Calculated properties

the reaction SiH4* → SiH3* + H* on Si-terminated C54-TiSi2(111) precovered with 7.3 Cl per nm², 1.36 nm² cell / r2SCAN+rVV10//rev-vdW-DF2 (remark: the same calculation in rev-vdW-DF2 missed its lab check on clean surfaces' barriers; the surface itself rearranges; the layer rearranges into a lower form than its reference; an adsorbed state may be short-lived; the layer has a lower arrangement that the search missed; counts from the reactant's rearranged layer; the top may be too high, as its layer is in a higher form than the reactant's; may include a further rebuilding of the surface) / reverse activation barrier from the separately adsorbed products: 1.23 eV